Calculated properties

HSE06 (VASP, on a learned potential's structure) gives Si migration along the Si⁰-Si²⁺-O path at the Si(110)/SiO2 interface (model D, entry 25, Si-Si bond length 2.35 Å, Si-O-Si bond angle 134°) a formation energy referenced to the atom in crystalline Si of 2.60 eV and a reaction energy ΔE for the diffusion step of 1.00 eV.